When the (001) surface of ordered In₀.₅Al₀.₅Cl₂ (Pnma) (top layer 2 Cl, then In, Al and Cl, from the bulk band edges) is calculated with HSE, the electron affinity (EA) is 2.19 eV.

We ran r²SCAN on the (010) surface of β-Bi₂Ti₄O₁₁ (top layer Bi₂Ti₄O₁₁, then Bi₂Ti₄O₁₁, from the bulk band edges) and found that its electron affinity (EA) is 3.70 eV.

When the (110) surface of kesterite Cu₂ZnSnS₄ (top layer CuSnS₂, then S, from the bulk band edges) is calculated with r²SCAN, the electron affinity (EA) is 4.90 eV.

When the (111) surface of BaZn₂Si₂O₇ (Cmcm) (top layer Ba, then 2 O, from the bulk band edges) is calculated with HSE, the electron affinity (EA) is 1.35 eV.